First-principles data

We ran rev-vdW-DF2 on decomposition of AlH(N(CH3)2)* into Al(N(CH3)2)* and H* on the Al termination of Ni2Al3(10-11) (remark: this method puts whole depositions too far uphill) and found that its ΔE_rxn (species adsorbed separately) is 0.09 eV. We ran r²SCAN+rVV10 on the reaction O-H* + O-InMe2* → (O)2InMe* + CH4 (later ligand exchange; following O-H* + InMe3 → O-InMe2* + CH4; the grafted In is bonded to two O of the surface) on hydroxylated monoclinic HfO2(001), with 7.6 bridging OH per nm² (1.06 nm² cell) (remark: not checked against measurements) and found that its reaction energy to the separated products is -0.01 eV, its E_adsorbed products − E_reactants, before desorption is -0.25 eV and its desorption energy of the gaseous byproduct is 0.25 eV. When the reaction AlH(CH3)2* → Al(CH3)2* + H* on Al-terminated RuAl(100) precovered with 11.2 CO per nm² (1.07 nm² cell) is calculated with RPBE//rev-vdW-DF2 (remark: this method puts whole depositions too far uphill; an adsorbed state may be short-lived; the layer rearranges into a higher form than its reference, and a lower one may exist), the ΔE_rxn (species adsorbed separately) is 2.14 eV. When HCOOH* → COOH* + H* on Ru(0001) precovered with 1.3 dmpd nm⁻² (1.59 nm² cell, dmpd: 2,4-dimethylpentadienyl) is calculated with r²SCAN+rVV10//rev-vdW-DF2 (remark: not checked against measurements), the ΔE_rxn (species adsorbed separately) is -0.98 eV. When the etch step *Zn + *SH + HF(g) + H2O(g) → *Zn-F + H2O(g) + H2S(g) (HF turning SH into H2S, with H2O as the proton's relay) on zinc-blende ZnS(110) with one H2S per top Zn, two thirds intact and one third split into SH and H (surface unit cell of 1.22 nm²) is calculated with r²SCAN+rVV10 (remark: not checked against measurements; the product is barely a minimum; the reference surface relaxed to a lower form), the energy of the adsorbed product state with respect to the separated reactants is -0.10 eV. We ran ωB97M-V//r²SCAN+rVV10 on the reaction OH* + H2S → SH* + H2O (surface group's replacement) on hydroxylated bixbyite In2O3(111), with 3.4 bridging OH per nm² (1.78 nm² cell) (remark: not checked against measurements; the product isn't quite the equation's) and found that its energy of the separated products relative to the separated reactants is -0.58 eV, its pre-desorption reaction energy, from separated reactants to adsorbed products is -0.98 eV and its desorption energy E_des (gaseous product) is 0.40 eV. When the decomposition of CH3OH* to CH3O* + H* over Rh(111) in the presence of coadsorbed cyclopentadienyl (Cp) at 1.9 nm⁻² (1.57 nm² surface supercell) is calculated with RPBE//rev-vdW-DF2 (remark: not checked against measurements), the ΔE_rxn (species adsorbed separately) is 0.26 eV. When the decomposition of CH3CH2I* to C2H5* + I* over Ir(111) in the presence of coadsorbed cyclopentadienyl (Cp) at 1.9 nm⁻² (1.61 nm² surface supercell) is calculated with r²SCAN+rVV10//rev-vdW-DF2 (remark: not checked against measurements; the layer has a lower arrangement that the search missed), the ΔE_rxn (species adsorbed separately) is -1.56 eV. When the reaction N2H4* → NH2NH* + H* on Mo(110) with 1.1 toluene per nm² preadsorbed (1.75 nm² surface supercell) is calculated with RPBE//rev-vdW-DF2 (remark: not checked against measurements), the ΔE_rxn (species adsorbed separately) is -1.22 eV. We ran rev-vdW-DF2//r²SCAN+rVV10 on the reaction CH(CH3)2* → H* + C3H6(g) (β-hydride elimination; the group's β H atom goes to a surface Ge atom that is two bonds from its site) at the two atoms of one dimer (Ge-CH(CH3)2 and Ge-H) on otherwise bare Ge(001)-(2×1) (surface cell area 2.56 nm²) (remark: not checked against measurements) and found that its ΔE_rxn (separated products) is 1.70 eV, its energy change of reaction up to the adsorbed products is 1.02 eV and its desorption energy E_des (gaseous product) is 0.68 eV. We ran r²SCAN+rVV10//rev-vdW-DF2 on the reaction H2* → 2 H* on Cl-precovered (9.5 nm⁻²), Si-terminated NiSi2(111) (1.15 nm² surface supercell) (remark: not checked against measurements; the surface itself rearranges) and found that its ΔE_rxn (species adsorbed separately) is -0.33 eV. We ran r²SCAN+rVV10//rev-vdW-DF2 on the elementary step Al(CH2CHCH2)(CH3)* + * → Al(CH3)* + CH2CHCH2* on Al-terminated NiAl(100) (remark: this method puts whole depositions too far uphill) and found that its ΔE_rxn (species adsorbed separately) is -1.19 eV. We ran rev-vdW-DF2 on PF2* → PF* + F* on the Si-terminated Mo5Si3(110) surface (remark: not checked against measurements) and found that its ΔE_rxn (species adsorbed separately) is -0.03 eV. We ran rev-vdW-DF2 on dissociation of adsorbed Al(C2H5)Cl2 into adsorbed AlCl2 and C2H5 on the Al-terminated (110) surface of D0₂₃ ZrAl3 (remark: this method puts whole depositions too far uphill) and found that its ΔE_rxn (species adsorbed separately) is 0.31 eV. When the reaction CoCl2* + Si* → CoCl* + SiCl* on Co/Si-terminated CoSi2(110) is calculated with r²SCAN+rVV10//rev-vdW-DF2 (remark: this method puts whole depositions too far uphill), the ΔE_rxn (species adsorbed separately) is -1.47 eV. When CF3C(O)CC(CF3)O(ads) → CF2C(O)CC(CF3)O(ads) + F(ads) on Al/Cu-terminated η2-CuAl(001) in the b < c < a axis setting is calculated with optB88-vdW//rev-vdW-DF2 (remark: not checked against measurements), the ΔE_rxn (species adsorbed separately) is -2.02 eV.